Computed values

Ga2AlInAs2BiSb (Pm); r2SCAN (remark: doubtful: it includes the strain energy of another functional's geometry); ΔE_f: -0.27 eV per atom
InAlSbAs (P3m1); r²SCAN+D3(BJ)-ATM; ΔE_f: -0.32 eV per atom
SnHfO3 (R-3), 2D form, 1 monolayer; SevenNet-l3i5 (machine-learned potential) (remark: doubtful: it includes the strain energy of another functional's geometry); ΔE_f: -2.59 eV per atom
In4As2NSb (Pm); LDA; ΔE_f: -0.08 eV per atom
Li3Cd (Fm-3m); PBEsol; ΔE_f: -0.17 eV per atom
ZrSi2 (Cmcm); r2SCAN; ΔE_f: -0.66 eV per atom [experiment: formation enthalpy = -159.4 kJ/mol (orthorhombic, 298 K)]
Co2C (Pnnm); PBE (remark: doubtful: it includes the strain energy of another functional's geometry); ΔE_f: 0.08 eV per atom [experiment: formation enthalpy = 16.8 kJ/mol (298 K)]
RhCo (P-6m2); PET-OMat-S (machine-learned potential); ΔE_f: 0.04 eV per atom
In2PSb (R3m); PBE+D3(BJ) (remark: doubtful: it includes the strain energy of another functional's geometry); ΔE_f: -0.09 eV per atom
La2NiSnO6 (P21/c); PBE; ΔE_f: -2.34 eV per atom
LiAg3C2O6 (P1); PBEsol; ΔE_f: -1.05 eV per atom
ordered Hf0.5Ti1.5N (Amm2); PBEsol; ΔE_f: -1.44 eV per atom